compound & symmetry & system & functional & result \\
\hline
Ti2Rh & I4/mmm & at 5 GPa & DFT-PBEsol & mean density of states in a window of roughly ±0.2 eV centred on E_F 0.448 states/eV per atom; mean Fermi velocity ⟨v_F⟩ 4.362 10⁵ m/s \\
VIrRhCo & Pmmm & under 4 GPa pressure & DFT-r2SCAN & first-shell Co bond distance (max.) 2.639 angstrom; (V − V_0)/V_0 -1.304 % \\